## IrCr3 in Pm-3n
LDA results
density of states within about 0.4 eV of the Fermi level: 1.376 states/eV per atom

## δ′-Ti2N in I4_1/amd, substitutional As on the Ti site (As_Ti), 1/20 substitution
HSE results
density of states within about 0.4 eV of the Fermi level: 0.330 states/eV per atom

## TiTa2HfSe8, substitutional I on the Se site (I_Se) (site 1 of 8) in a sheet, 1/32 substitution
r²SCAN results
density of states within about 0.4 eV of the Fermi level: 0.316 states/eV per atom

## Au2ZrHfGe4 in P4mm, substitutional Ga on the Ge site (Ga_Ge) (next to 4 Au and 4 Hf), 1/16 substitution
HSE results
density of states within about 0.4 eV of the Fermi level: 0.358 states/eV per atom

## Ca3LaZn8 in P3, neutral Zn vacancy (site 1 of 4), 36-atom cell
vdW-DF2 results
density of states within about 0.4 eV of the Fermi level: 0.572 states/eV per atom

## AgNi8Y3 in R3m, substitutional Sc on the Y site (Sc_Y) (next to 12 Ni and 4 Y), 1/9 substitution
r2SCAN+SOC results
density of states within about 0.4 eV of the Fermi level: 0.810 states/eV per atom

## Sn7Pd5 in I4mm
r2SCAN+D3(BJ) results
density of states within about 0.4 eV of the Fermi level: 0.350 states/eV per atom

## InTi2N in P6_3/mmc, substitutional Na on the In site (Na_In), 1/8 substitution
r²SCAN results
density of states within about 0.4 eV of the Fermi level: 0.533 states/eV per atom

## Ru9WTa2 in P4/mmm, neutral Ta-on-W antisite (Ta_W), 48 atoms per supercell
GGA-PBEsol results
density of states within about 0.4 eV of the Fermi level: 1.048 states/eV per atom

## GaHf4GeC2 in P-6m2, substitutional Y on the Hf site (Y_Hf) (site 2 of 2), 1/16 substitution
HSE results
density of states within about 0.4 eV of the Fermi level: 0.257 states/eV per atom

## Ag3Mg4Ge in R-3m, neutral Mg-site vacancy (V_Mg) (14-fold site), 32 atoms per supercell
r²SCAN results
density of states within about 0.4 eV of the Fermi level: 0.265 states/eV per atom

## Ti4Ag2Al9Fe in Cm, far pair
rMS-RPBEl results
density of states within about 0.4 eV of the Fermi level: 0.467 states/eV per atom
spin polarisation near the Fermi level: -2.76 %
net spin moment of the cell: 4.098 μB
largest spin moment on one atom: 2.444 μB

## LaNiO3 in R-3c, Br substituting for O, 1 in 24
GGA-PBEsol results
density of states within about 0.4 eV of the Fermi level: 0.418 states/eV per atom
net spin moment of the cell: 0.000 μB
largest spin moment on one atom: 0.000 μB

## Zn2CuPt9 in P4/mmm, substitutional Li on the Zn site (Li_Zn), 1/8 substitution
HSE results
density of states within about 0.4 eV of the Fermi level: 0.591 states/eV per atom

## SnZnNbTi in Pmmm, neutral Sn-on-Zn antisite (Sn_Zn), 32 atoms per supercell
HSE results
density of states within about 0.4 eV of the Fermi level: 0.356 states/eV per atom

## NbTi5O12 in C2/m
HISS results
density of states within about 0.4 eV of the Fermi level: 0.351 states/eV per atom

## TiHfGe in P4/nmm, neutral Ge-site vacancy (V_Ge), 24 atoms per supercell
r²SCAN results
density of states within about 0.4 eV of the Fermi level: 0.815 states/eV per atom

## Ga2Ru2Sc in P4/mbm, substitutional Ge on the Ga site (Ge_Ga), 1/12 substitution
HSE results
density of states within about 0.4 eV of the Fermi level: 0.304 states/eV per atom

## Zn3Sr in Pmmn, substitutional Mg on the Zn site (Mg_Zn) (site 1 of 2), 16.7% Mg substitution
r²SCAN results
density of states within about 0.4 eV of the Fermi level: 0.480 states/eV per atom

## Ba2AgB2O6 in C2/m, neutral Ag vacancy, 66-atom cell
GGA-PBEsol results
density of states within about 0.4 eV of the Fermi level: 0.110 states/eV per atom

## HfZrCGe in P-6m2, neutral C vacancy, 32-atom cell
TM results
density of states within about 0.4 eV of the Fermi level: 0.434 states/eV per atom

## L12 Ir3V, substitutional Mn on the Ir site (Mn_Ir), 1/24 substitution
TM results
density of states within about 0.4 eV of the Fermi level: 0.620 states/eV per atom
spin polarisation near the Fermi level: -7.12 %
net spin moment of the cell: 1.591 μB
largest spin moment on one atom: 2.024 μB

## Ru2Si in Pnma
GGA-PBEsol results
density of states within about 0.4 eV of the Fermi level: 0.779 states/eV per atom

## Bi2TiZr6 in P31m, neutral Bi-site vacancy (V_Bi), 27 atoms per supercell
r²SCAN results
density of states within about 0.4 eV of the Fermi level: 0.808 states/eV per atom

## AuTa2 in Fmmm, substitutional Zr on the Ta site (Zr_Ta), 5.56% Zr substitution
OFR2 results
density of states within about 0.4 eV of the Fermi level: 0.676 states/eV per atom

## Sc4Pt2NiZn in R-3m, Ta substituting for Sc (14-fold site), 1 in 16
r²SCAN results
density of states within about 0.4 eV of the Fermi level: 0.633 states/eV per atom

## Mg2VO4 in Fd-3m, Sc substituting for V, 1 in 4
SCAN+rVV10 results
density of states within about 0.4 eV of the Fermi level: 0.254 states/eV per atom
spin polarisation near the Fermi level: 97.13 %
net spin moment of the cell: 2 μB
largest spin moment on one atom: 0.903 μB

## Zr in Fm-3m
r²SCAN results
density of states within about 0.4 eV of the Fermi level: 1.409 states/eV per atom

## Ni2Si in P-62m
r²SCAN results
density of states within about 0.4 eV of the Fermi level: 0.415 states/eV per atom

## U2AsN2 in P-3m1, substitutional Si on the As site (Si_As), 25% Si substitution
AM05+SOC results
density of states within about 0.4 eV of the Fermi level: 1.445 states/eV per atom
net spin moment of the cell: 7.346 μB
largest spin moment on one atom: 0.954 μB
largest orbital moment on one atom, in size: 1.505 μB

## CuBaO2 in P4/mmm, substitutional F on the O site (F_O), 1/16 substitution
r²SCAN results
density of states within about 0.4 eV of the Fermi level: 0.176 states/eV per atom

## Sr4Cu15AgAs8 in Cm
AM05 results
density of states within about 0.4 eV of the Fermi level: 0.256 states/eV per atom